{"compound": "MnGa₂Cl₈", "space_group": "#7", "method": "r2SCAN+U+rVV10", "elastic constant (C11) [GPa]": 38.2, "elastic constant (C12) [GPa]": 8.5, "elastic constant (C13) [GPa]": 9.7, "elastic constant (C22) [GPa]": 18.5, "elastic constant (C23) [GPa]": 8.5, "elastic constant (C33) [GPa]": 28.1}
{"compound": "HoPt₃", "space_group": "#221", "method": "r2SCAN", "elastic constant (C11) [GPa]": 275, "elastic constant (C12) [GPa]": 153, "elastic constant (C44) [GPa]": 96.5}
{"compound": "Cr₃Zn₂N", "space_group": "#213", "method": "r2SCAN", "elastic constant (C11) [GPa]": 252, "elastic constant (C12) [GPa]": 70.3, "elastic constant (C44) [GPa]": 97.0}
{"compound": "BiMgMn₂O₆", "space_group": "#146", "method": "r2SCAN+U", "elastic constant (C11) [GPa]": 264, "elastic constant (C12) [GPa]": 155, "elastic constant (C13) [GPa]": 98.7, "elastic constant (C33) [GPa]": 221, "elastic constant (C44) [GPa]": 39.3, "elastic constant (C14) [GPa]": 30.5}
{"compound": "La₂(HPO₃)₃", "space_group": "#62", "method": "r2SCAN", "elastic constant (C44) [GPa]": 11.1, "elastic constant (C55) [GPa]": 40.4, "elastic constant (C66) [GPa]": 28.0}
{"compound": "SrPtSb₂", "space_group": "#11", "method": "r2SCAN+rVV10", "elastic constant (C44) [GPa]": 17.5, "elastic constant (C55) [GPa]": 26.7, "elastic constant (C66) [GPa]": 21.3, "elastic constant (C15) [GPa]": -0.3, "elastic constant (C25) [GPa]": 0.5, "elastic constant (C35) [GPa]": 1.1}
{"compound": "C3H7NS", "space_group": "P212121", "method": "r2SCAN+rVV10", "elastic constant (C11) [GPa]": 13.6, "elastic constant (C12) [GPa]": 10.3, "elastic constant (C13) [GPa]": 10.1, "elastic constant (C22) [GPa]": 20.8, "elastic constant (C23) [GPa]": 4.8, "elastic constant (C33) [GPa]": 14.5}
{"compound": "CsKMnBr₄", "space_group": "#11", "method": "r2SCAN+U+rVV10", "remark": "elastically unstable", "elastic constant (C44) [GPa]": 5.6, "elastic constant (C55) [GPa]": 6.4, "elastic constant (C66) [GPa]": -0.9, "elastic constant (C15) [GPa]": -8.0, "elastic constant (C25) [GPa]": -0.2, "elastic constant (C35) [GPa]": 2.8}
{"compound": "Ag₄SF₄", "space_group": "#12", "method": "r2SCAN", "elastic constant (C11) [GPa]": 69.0, "elastic constant (C12) [GPa]": 60.2, "elastic constant (C13) [GPa]": 54.8, "elastic constant (C22) [GPa]": 81.9, "elastic constant (C23) [GPa]": 41.4, "elastic constant (C33) [GPa]": 107}
{"compound": "C₁₁H₁₀N₂", "space_group": "#2", "method": "r2SCAN+rVV10", "elastic constant (C11) [GPa]": 15.1, "elastic constant (C12) [GPa]": 10.3, "elastic constant (C13) [GPa]": 3.4, "elastic constant (C22) [GPa]": 29.9, "elastic constant (C23) [GPa]": 5.0, "elastic constant (C33) [GPa]": 31.9}
{"compound": "KV₂Br₆", "space_group": "#12", "method": "r2SCAN+U+rVV10", "elastic constant (C44) [GPa]": 9.5, "elastic constant (C55) [GPa]": 10.1, "elastic constant (C66) [GPa]": 13.7, "elastic constant (C15) [GPa]": 5.3, "elastic constant (C25) [GPa]": -4.5, "elastic constant (C35) [GPa]": -0.5}
{"compound": "Zr₃PdPt₂Al₃", "space_group": "#189", "method": "r2SCAN", "elastic constant (C11) [GPa]": 255, "elastic constant (C12) [GPa]": 98.0, "elastic constant (C13) [GPa]": 135, "elastic constant (C33) [GPa]": 200, "elastic constant (C44) [GPa]": 94.1}
{"compound": "NbIr₅Al₄", "space_group": "#123", "method": "r2SCAN", "elastic constant (C11) [GPa]": 469, "elastic constant (C12) [GPa]": 138, "elastic constant (C13) [GPa]": 174, "elastic constant (C33) [GPa]": 420, "elastic constant (C44) [GPa]": 154, "elastic constant (C66) [GPa]": 135}
{"compound": "AgTaWO₆", "space_group": "#146", "method": "r2SCAN", "elastic constant (C11) [GPa]": 204, "elastic constant (C12) [GPa]": 110, "elastic constant (C13) [GPa]": 99.6, "elastic constant (C33) [GPa]": 234, "elastic constant (C44) [GPa]": 21.1, "elastic constant (C14) [GPa]": 22.6}
{"compound": "defect chalcopyrite HgAl₂Te₄", "method": "r2SCAN+rVV10", "elastic constant (C11) [GPa]": 49.2, "elastic constant (C12) [GPa]": 21.6, "elastic constant (C13) [GPa]": 28.1, "elastic constant (C33) [GPa]": 49.2, "elastic constant (C44) [GPa]": 26.9, "elastic constant (C66) [GPa]": 23.2}
{"compound": "CsRe₃O₆F₁₀", "space_group": "#2", "method": "r2SCAN", "elastic constant (C24) [GPa]": 2.3, "elastic constant (C25) [GPa]": -0.3, "elastic constant (C26) [GPa]": -0.4, "elastic constant (C34) [GPa]": -0.6, "elastic constant (C35) [GPa]": -0.9, "elastic constant (C36) [GPa]": 0.5}